Computed values

* amorphous ZnSnO3 network, reaction Sn-O + H2 → Sn-H + H-O of one molecule with one Sn-O bond, for one 1.96 Å bond chosen for a low-energy transition state, attacked Sn bonded to 5 O, leaving O bonded to 2 Zn and 1 Sn at 104° and 124° to that bond: r²SCAN+rVV10 (remark: a learned potential made the glass; reducing the cations instead may be far more favourable; the attacked bond doesn't fully break) calculated band gap E_g of the simulation cell (Γ point, product) 1.42 eV
* α-aluminum oxide [R-3c, #167], point defect Rh_i, minimum-energy configuration at every charge state: DD-r²SCAN (remark: the supercell may bias an open shell's anisotropy; not checked against measurements) strain derivative of the defect formation energy, dE_f/dε, for biaxial tension in the (001) plane, q = +2, E_F at the VBM -151 meV/%, minimum ∂E_form/∂ε over orientations, uniaxial tension along [100] with lateral relaxation, charge state +2, Fermi level at E_v -82 meV/%, maximum strain derivative of the defect formation energy over orientations, uniaxial tension along [100], charge state +2, Fermi level at the VBM -38 meV/%
* anatase TiO2 [I41/amd], Co on Ti's site, charge 0, spin 1/2, about C2v symmetry, nucleus: O with 3 Ti at 1.93 to 1.98 Å, 3.83 Å from the atom with the most spin, mean of 4 alike: DD-PBE0 on HSE06 geometries (remark: a lower, rearranged state exists) ¹⁷O A_iso -1.15 MHz, ¹⁷O anisotropic hfi parameter (A∥ − a)/2 -1.11 MHz, ¹⁷O quadrupole coupling constant -1.19 MHz, N↑ − N↓ in the atom's Voronoi cell 0.006 electrons
* Co_Si substitutional defect at the (131) twin boundary in C54-type TiSi2, solute coverage of one atom per 0.73 nm², a < b < c setting: DFT-r2SCAN (remark: not checked against measurements) Rice-Wang ΔW_sep per solute, no solute migration to a better surface site after cleavage (< 0 embrittling) 0.50 eV, change in the Griffith work of interfacial separation due to the solute (solute left at the site where cleavage finds it) 0.11 J/m2, segregation energy at the free surface without solute redistribution after cleavage, zero at a substitutional site in bulk TiSi2 (negative = segregates) -0.72 eV
* 2H-MoS2:Re (P63/mmc, [Re] = 3.7×10²⁰ cm⁻³, 2% of Mo sites), ordered uncharged dopants in a bulk layered crystal, r2SCAN+rVV10-optimized lattice of the undoped material, spin-orbit effects ignored: r²SCAN on r²SCAN+rVV10 geometries (remark: not checked against measurements) change in energy on doping of the lowest level arising from the conduction band edge splitting -0.041 eV, unfolded spectral weight of the lowest component of the split conduction band minimum 79 %, conduction band edge shift ΔE_c on doping (second-lowest split level) 0.004 eV, unfolding weight of the second CBM sublevel in order of increasing energy 16 %
* hydroxylated monoclinic ZrO2(-111), with 4.5 bridging OH per nm², N atom (bonded to 3 C; one of 2 alike) of intact adsorbed 1,3-dimethylimidazol-2-ylidene, coverage 0.75 per nm²: r²SCAN on r²SCAN+rVV10 geometries (remark: a bond of the surface opens) ground-state partial charge on N from Bader analysis -1.31 e, N Bader charge (core-hole state, incl. hole charge) -1.21 e, core-hole-induced increase in the adsorbate's Bader electron count (overestimates CT) 0.15, range of initial-state N 1s core-level shifts among like atoms (max − min) 0.10 eV
* hydroxylated (0001) surface of hexagonal La2O3 with 10.0 OH groups per nm², C atom (in C7H12NOZr; bonded to H, 2 C and Zr; one of 5 alike) of the adsorbed product of the step O-Zr(C5H5)(NMe2)2* + H2O → O-Zr(C5H5)(NMe2)(OH)* + HNMe2 (earlier: ZrCp(NMe2)3 binds at O-H and loses NMe2 as HNMe2), surface coverage 0.83 nm⁻²: HSE06 ΔSCF on r²SCAN+rVV10 geometries (remark: not checked against measurements; one of several forms of this termination; the surface is metastable, as it has a lower form; the product may have lower forms; a little less sure, as it converged slowly) C 1s binding energy shift with respect to C bonded to H, 2 C and Zr in the free CpZr(NMe2)3 molecule -1.74 eV
* N diffusion along the coincidence interface of Cu(111) with O-terminated α-quartz SiO2(0001), matched at 4:1 surface cells, rotated by 0°, SiO2 strained by 2.8% and 2.8%: DFT-r2SCAN (remark: this method missed its lab check; an idealized interface; some host atoms leave their sites in the lowest form) Q along [-101] (formation + migration) 0.72 eV, Q along [1-21] (formation + migration) 0.72 eV, activation energy in the easiest direction minus the bulk value -0.36 eV, ΔQ + E_seg for the direction of lowest activation energy, with ΔQ = Q_gb − Q_bulk -0.99 eV
* Zn-site-doped InGaZnO4 (R3m, Ta/(Ta + Zn) = 6.25 at.%, N_Ta = 7.7×10²⁰ cm⁻³), ordered uncharged dopants of point symmetry m, crystal with separate gallium and zinc layers, r2SCAN-optimized lattice of the undoped material, spin-orbit effects ignored: LAK on r²SCAN geometries (remark: not checked against measurements) doped-to-undoped band velocity ratio at the Fermi surface, corrected for supercell band folding 0.97, band-unfolding weight on the Fermi surface 94 %, contribution of tantalum orbitals to the band on the Fermi surface (FS) 1.9 %, projected weight of the undoped band on the atom to be replaced, at the Fermi surface 0.5 %
* dissociative step O2* → 2 O* on the Ru(0001) slab precovered to 1.3 hfac nm⁻², 1.59 nm² cell, hfac: hexafluoroacetylacetonate: rev-vdW-DF2 (remark: this method missed its lab check on clean surfaces' barriers; no saddle was found on the path) energy of the highest point on the proposed reaction path with respect to the isolated adsorbed products 4.04 eV
* reconstructed a-SiO2 surface with F, one impact of a neutral 50 eV Ar atom, 0° incidence (along the surface normal), flight line 0.81 Å from F at the top and 1.47 Å from Si 1.3 Å beneath the top, slab temperature 0 K, depth = distance below the highest host atom, negative if above: r²SCAN molecular dynamics (remark: one trajectory, not a mean; a learned potential made the glass) distance between the projectile and the closest atom at time 0.8 fs 3.22 Å, distance between the projectile and the closest atom at time 5 fs 2.59 Å, distance between the projectile and the closest atom at time 9.2 fs 1.99 Å, distance between the projectile and the closest atom at time 13.6 fs 1.52 Å, distance between the projectile and the closest atom at time 16.6 fs 1.45 Å, distance between the projectile and the closest atom at time 18.9 fs 1.57 Å
* rock-salt magnesia, point defect Nb_Mg, N↑ − N↓ equivalent to 2 μB at q = +1 and 3 μB at q = 0: DFT-r2SCAN mass-weighted atomic displacement between the relaxed +1 and 0 charge states 1.06 amu^½ Å, largest atomic displacement between the +1 and 0 charge states 0.10 Å